Simulation summary

formula	symmetry	method	calculated bandgap energy [eV]
Ca2C3	C2/m, no. 12	HSE06	1.8
BiIn2Te2	R-3m, no. 166	HSE06	0.2